DFT results

We ran sX-LDA on C12H8O4S4 (C2221, no. 20) (+1.2% (001) biaxial strain) and found that its calculated bandgap energy is 2.0 eV.
When Ta5Sb (P2/m, no. 10) is calculated with MS-B86bl, the V/N is 18 Å3/atom.